DFT results

## TaSn3Se8 in C2/m, sheet, 1 layer
DFT (LDA) results
WF: 5.72 eV

## SiSSe, As<sub>Se</sub> in a sheet, 1 in 12
DFT-PBE results
remark: doubtful
WF: 5.48 eV

## TaSiC<sub>2</sub> in P6<sub>3</sub>mc, (10-10) surface, 13.9 Å film
vdW-DF-cx results
WF: 4.66 eV

## PtAu in P4/mmm, (110) surface, 11.9 Å film
DFT-PBE results
WF: 5.58 eV

## ordered W<sub>0.5</sub>Mo<sub>0.5</sub>B in I-4m2, (100) surface, 4.7 Å film
DFT-PBEsol results
WF: 4.50 eV

## PtPb in P63/mmc, (10-10) surface, 14.9 Å film
DFT-PBE results
WF: 4.05 eV

## NiO, sheet
DFT-PBEsol results
WF: 5.00 eV

## PdPtSi<sub>2</sub> in Pmc2<sub>1</sub>, (010) surface, 18.2 Å film
DFT-PBE results
WF: 4.77 eV

## ordered GaP<sub>0.5</sub>As<sub>0.5</sub> in C2/m, (001) surface, 13.6 Å film
PBEsol+D3+SOC results
WF: 5.05 eV

## Cd<sub>3</sub>SSe<sub>2</sub> in Immm, (001) surface, 17.7 Å film
TPSS results
WF: 4.96 eV

## ordered Ta<sub>0.25</sub>Nb<sub>0.75</sub>O<sub>2</sub> in Cmmm, (100) surface, 3.5 Å film
DFT-PBEsol results
WF: 5.53 eV

## Ag<sub>2</sub>Pd in Immm, (001) surface, 8.6 Å film
DFT-PBE results
WF: 4.29 eV

## MnBi in P63/mmc, (10-10) surface, 3.7 Å film
DFT-r2SCAN results
remark: doubtful
WF: 4.22 eV

## TaNb2C3 in I4/mmm, (001) surface, 6.7 Å film
DFT-r2SCAN results
WF: 3.33 eV

## fcc Ru, (001) surface, 16.9 Å film
DFT-PBE results
WF: 4.87 eV
experimental value: Ru (P63/mmc): work function 5.52 eV ((001) face)

## TiS<sub>2</sub> in P-3m1, nanosheet, 3 layers
DFT (LDA) results
WF: 5.95 eV

## HfS<sub>2</sub>, Br<sub>S</sub> in a sheet, 1 in 24
DFT (LDA) results
remark: doubtful
WF: 5.32 eV

## Sn4Ge3 in C2/m, (001) surface, 12.3 Å film
DFT-r2SCAN results
WF: 4.29 eV

## GeTe in P63/mmc, (10-10) surface, 18.4 Å film
PW91 results
WF: 4.41 eV
experimental value: GeTe (R3m): work function 4.8 eV (2e+20 carriers per cm³, p-type, from Al-Al2O3-GeTe junction, tunnelling)

## CrS<sub>2</sub> in I-42d, (110) surface, 9.0 Å film
DFT (LDA) results
WF: 5.41 eV

## ordered Sn<sub>0.5</sub>Ge<sub>0.5</sub> in Imm2, (010) surface, 19.7 Å film, hydrogen-capped
DFT-PBE results
remark: doubtful
WF: 4.37 eV

## Mo<sub>4</sub>Ta, (0001)-oriented slab, about 14 Å thick ({111} on the underlying cubic axes), with Re for the outermost Mo
DFT-r2SCAN results
WF: 4.51 eV

## PbBa in Cmcm, (100) surface, 5.3 Å film
DFT-PBE results
WF: 2.14 eV

## ScCo2Si2 in I4/mmm, (100) surface, 7.5 Å film
DFT-PBE results
WF: 4.43 eV